First-principles data

| formula | symmetry | system | functional | remark | result |
|---|---|---|---|---|---|
| ZrZnInAl | Pmmm | Li at the Zn position, 1 out of 8 | HSE06 | - | substitution energy -0.07 eV |
| Zr$_{3}$Ti$_{3}$GeSi$_{2}$(10$\bar{1}$0) | P$\bar{6}$2m | thickness t = 6.1 Å | r2SCAN | - | mean distance to the nearest neighbour 2.651 Å; distance between the film's outermost nuclei 4.720 Å; shortest distance between two atoms 2.571 Å |
| WMoS$_{3}$Se | Pmn2$_{1}$ | atomically thin sheet, thickness of 3 layers | r2SCAN+D3(BJ) | doubtful | ionization potential 5.81 eV |
| SnAu2F8 | P-1 | sheet, 2 layers | HISS | - | computed smallest direct gap 3.936 eV |
| IrCo$_{2}$Al$_{4}$ | Cmmm | - | PBEsol | - | bulk modulus 173 GPa |
| Ti$_{6}$Ni$_{7}$Al$_{16}$ | Fm$\bar{3}$m | neutral antisite Ni on the Al sublattice (12-fold site), relative to the pure elements, supercell of 29 atoms | PBEsol | - | formation energy 0.29 eV |
| Lu2MoO6 | I-42m | Zr substituting for Lu, 1 in 8 | PBEsol | doubtful: the moment doesn't fit the electron count, so bands are partly filled on this k-mesh | net spin moment of the cell 0.553 μB; largest spin moment on one atom 0.107 μB |
| NbMoS$_{2}$Se$_{2}$ | P$\bar{1}$ | - | GFN1-xTB (tight binding) | - | density of states within about 0.4 eV of the Fermi level 0.672 states/eV per atom |
| Sc$_{2}$Co$_{2}$Si | P$\bar{1}$ | neutral Co vacancy defect, 30-atom supercell | r2SCAN | - | mean outward shift of the defect site's first shell of neighbours 0.058 Å; largest shift of a host atom 0.103 Å |
| Nb$_{5}$Si$_{3}$ | Fmmm | Au at the Nb position (11-fold site), 1 out of 20 | rev-vdW-DF2 | - | density of states within about 0.4 eV of the Fermi level 0.436 states/eV per atom |
| Cu$_{6}$InO$_{8}$Cl | Fm$\bar{3}$m | - | PBEsol+DMFT | - | largest lasting moment of a d shell in the paramagnet 0.430 μB; largest instantaneous moment of a d shell 0.895 μB |
| MnNiGe | Pnma | (001) surface, 7.0 Å film | PBEsol+DMFT | - | largest lasting moment of a d shell in the paramagnet 3.613 μB; largest instantaneous moment of a d shell 3.741 μB |